DFT results

1. Zn5In2S8 [I-4m2]: r2SCAN electron density of states mass 0.20 m_e, effective density of conduction states at 300 K 2.3e+18 per cm³, distance to the next conduction band 0.48 eV, hole mass 1.2 m_e, hole density of states mass 1.6 m_e, effective density of valence states at 300 K 5.1e+19 per cm³
2. K4CaU3O12 [Im-3m]: r2SCAN electron density of states mass 18 m_e, effective density of conduction states at 300 K 1.9e+21 per cm³, distance to the next conduction band 0.00 eV, hole mass 3.1 m_e, hole density of states mass 11 m_e, effective density of valence states at 300 K 9.7e+20 per cm³